Simulation summary

Formula, Space group, System, Method, Remark, Result
YRhZn, P31m, "neutral Y-on-Zn antisite defect, 27-atom cell", r2SCAN, -, average nearest-neighbor outward relaxation at the defect site 0.089 angstrom; greatest distance moved by any host atom 0.171 angstrom
Zr2O, P42/mnm, -, r2SCAN+D3(BJ)-ATM, -, volume per atom 16 Å3/atom
HgPo(10-10) slab, P3_121, 9.3 Å film, PBEsol, -, average nearest-neighbor distance ⟨dNN⟩ 2.857 angstrom; film thickness measured between the outermost atomic centers 8.191 angstrom; closest atom–atom distance 2.790 angstrom
CoCu2Al4(001) slab, C2/m, 8.0 Å film, MACE-MPA-0 (machine-learned potential), -, surface energy 1.0 J/m²
Ti2NbSn, P4/mmm, -, r2SCAN, -, cell length a 4.434 angstrom; lattice constant c 3.631 angstrom
KNaTa2O6, Amm2, "neutral vacancy on the O sublattice (2-fold site), 40-atom cell", r2SCAN, "doubtful: the moment doesn't fit the electron count, so bands are partly filled on this k-mesh", net spin magnetic moment per cell 1.445 μB; largest local magnetic moment (spin contribution) 0.070 μB
α-PbO2-type SnO2, Pbcn, "Lu-on-Sn substitution, 1 in 8", HSE06, doubtful: it includes the strain energy of another functional's geometry, ΔE_sub -1.9 eV
AuGaSe2, Pna2_1, -, SevenNet-0+D3(BJ) (machine-learned potential), -, volume per atom 24 Å3/atom
Cd4HgS3Te2, Cm, -, PBEsol, -, lowest ω_opt(Γ) (< 0 if imaginary) 21.65 cm⁻¹
HgTeSe2, -, "Sb-on-Se substitution in a sheet, 1 in 24", r2SCAN, -, net spin magnetic moment per cell 1 μB; largest local magnetic moment (spin contribution) 0.100 μB
SrGaP, Pnma, -, r2SCAN+rVV10+SOC, -, calculated HOMO-LUMO energy gap ΔEHL 0.000 eV
Pd12In3Sn, P4/mmm, "Ga-on-In substitution (site 1 of 2), 1 in 6", r2SCAN, -, ΔE_sub 0.2 eV
Ga9NAs8, P31m, "neutral vacancy on the As sublattice (site 1 of 3), 36-atom cell, from the pure elements", PET-OMat-S (machine-learned potential), -, defect formation energy 2.6 eV
Sc3TeSe(010) slab, P2_1/m, 3.9 Å film, LDA, -, work function 3.2 eV
Zn2Mo3O8, P6_3mc, "Mn-on-Zn substitution (6-fold site), 1 in 4", HSE06, doubtful: this method may have relaxed the cell to another structure than the given one, ΔE_sub -1.2 eV
Sc8Te3Se9, C2, -, PBEsol, -, formation energy from the elements -1.6 eV per atom